DFT results

* 3C-silicon carbide, Ga atom occupying a Si lattice site (GaSi), sublattice concentration 1/27: GGA-PBEsol (remark: doubtful: the moment doesn't fit the electron count, so bands are partly filled on this k-mesh) total spin moment m<sub>s</sub> of the cell 0.777 μB, maximum local spin moment 0.048 μB
* SbPO4 (space group P21/m), Si substituting for P, 1 in 4: vdW-DF2 (remark: doubtful: the moment doesn't fit the electron count, so bands are partly filled on this k-mesh) total spin moment m<sub>s</sub> of the cell 0.630 μB, maximum local spin moment 0.129 μB
* Mo<sub>2</sub>S<sub>2</sub>SeTe (space group P3m1), neutral Se monovacancy (VSe), 24 atoms per supercell: DFT-LDA total spin moment m<sub>s</sub> of the cell 0.066 μB, maximum local spin moment 0.018 μB
* Al<sub>2</sub>InN<sub>3</sub> (space group P3m1), neutral N monovacancy (VN) (site 3 of 6), 48 atoms per supercell: GGA-PBEsol (remark: doubtful) total spin moment m<sub>s</sub> of the cell 0.234 μB, maximum local spin moment 0.009 μB
* GeSi<sub>2</sub>N<sub>4</sub> (space group Cc), vanadium atom occupying a Si lattice site (site 1 of 2), sublattice concentration 1/8: mBJ total spin moment m<sub>s</sub> of the cell 1 μB, maximum local spin moment 0.878 μB
* orthorhombic perovskite lanthanum scandate, Ti atom occupying a Sc lattice site (TiSc), x_Ti = 12.5%: GGA-PBEsol total spin moment m<sub>s</sub> of the cell 1 μB, maximum local spin moment 0.499 μB
* Al<sub>2</sub>VTiO<sub>6</sub> (space group R-3), neutral O monovacancy (v<sub>O</sub>), 40 atoms per supercell: GGA-PBEsol total spin moment m<sub>s</sub> of the cell 12 μB, maximum local spin moment 2.187 μB
* Ge<sub>2</sub>Sn<sub>3</sub>SiN<sub>8</sub> (space group Pm), C atom occupying a N lattice site (CN) (site 3 of 8), x_C = 12.5%: r²SCAN total spin moment m<sub>s</sub> of the cell 1 μB, maximum local spin moment 0.413 μB
* Cs<sub>3</sub>TeF (space group Pm-3m), As atom occupying a Te lattice site (AsTe), sublattice concentration 1/7: RPBE total spin moment m<sub>s</sub> of the cell 1 μB, maximum local spin moment 0.759 μB
* defect chalcopyrite mercury gallium selenide (space group I-4), Ti atom occupying a Ga lattice site (TiGa) (site 1 of 2), x_Ti = 10%: GGA-PBE total spin moment m<sub>s</sub> of the cell 0.926 μB, maximum local spin moment 0.603 μB
* monoclinic hafnia, N atom occupying an O lattice site (NO) (4-fold site), x_N = 6.25%: optB88-vdW total spin moment m<sub>s</sub> of the cell 1 μB, maximum local spin moment 0.555 μB
* NbTaLi<sub>2</sub>O<sub>6</sub> (space group R3), neutral Nb monovacancy (VNb), 40 atoms per supercell: GGA-PBE total spin moment m<sub>s</sub> of the cell 5 μB, maximum local spin moment 0.836 μB
* GeSi<sub>5</sub> (space group P2/m), N atom occupying a Ge lattice site (NGe), sublattice concentration 1/4: r²SCAN (remark: doubtful) total spin moment m<sub>s</sub> of the cell 0.111 μB, maximum local spin moment 0.034 μB
* calcite-type scandium borate (space group R-3c), Sn atom occupying a Sc lattice site (SnSc), x_Sn = 12.5%: GGA-PBEsol total spin moment m<sub>s</sub> of the cell 0.925 μB, maximum local spin moment 0.353 μB
* In<sub>3</sub>As<sub>2</sub>Sb (space group I-4m2), Sn atom occupying a Sb lattice site (SnSb), sublattice concentration 1/5: PBE0 (remark: doubtful) total spin moment m<sub>s</sub> of the cell 1 μB
* dipotassium disulfide (KS) (space group P-62m), Br atom occupying a S lattice site (BrS) (site 2 of 2), x_Br = 8.33%: GGA-PBE (remark: doubtful: the moment doesn't fit the electron count, so bands are partly filled on this k-mesh) total spin moment m<sub>s</sub> of the cell 0.805 μB, maximum local spin moment 0.222 μB